{"compound": "Zr3Se2S4", "space_group": "P-1", "system": "+1% biaxial strain in the (001) plane, other dimensions held", "method": "TASK", "harmonic mean of the directional hole effective masses [m₀]": 0.867}
{"compound": "Ag6GaSn", "space_group": "Pmm2", "system": "+3% equibiaxial strain in (001)", "method": "WC", "average DOS within approximately ±0.2 eV of the Fermi level [states/eV per atom]": 0.288}
{"compound": "GeHfO6Si", "space_group": "P2", "method": "r²SCAN", "volume per atom [Å3/atom]": 17.9}
{"compound": "In2NP", "space_group": "P-4m2", "system": "on the lattice of In2NAs", "method": "GGA-PBEsol", "nearest-neighbor distance averaged over all atoms [Å]": 2.337, "mean distance between the phosphorus site and the 4 closest atoms [Å]": 2.531}